First-principles data

Crystal & Symmetry & System & Method & Lowest optical phonon at the zone centre (negative if imaginary) [cm⁻¹] \\
\hline
Ti4S3O3 & C2 & - & PET-OMat-S (machine-learned potential) & 36.27 \\
kotulskite (PdTe) & - & +1% biaxial strain in the (0001) plane & PET-OMat-S (machine-learned potential) & 60.46 \\